DFT results

| crystal | symmetry | theory | density of states within about 0.4 eV of the Fermi energy [states/eV per atom] |
|---|---|---|---|
| LuCu6O8 | I4/mmm | DFT (r2SCAN) | 0.433 |